Calculated properties

According to GGA-PBEsol, the (010) surface of MnSbSe2Br (Pnma, No. 62) (thickness t = 7.9 Å) (remark: not the ground state) has an electron affinity of 4.36 eV. According to GGA-PBEsol, a Fe_Co center in cobalt monoboride (I41/amd, No. 141) (substituted fraction x = 1/16) (remark: doubtful) has a net spin moment of the cell of 2.776 μB. According to PBEsol+D3, a neutral Sb vacancy (site 1 of 4) in In3AsSb2 (P3m1) (36-atom cell, from the pure elements) (remark: doubtful: it includes the strain energy of another functional's geometry) has a formation energy of 2.35 eV. At the r²SCAN level, LaMn2Al2C (P4/mmm, No. 123) shows a density of states within about 0.4 eV of the Fermi level of 0.555 states/eV per atom and a spin polarisation near the Fermi level of 22.02 %.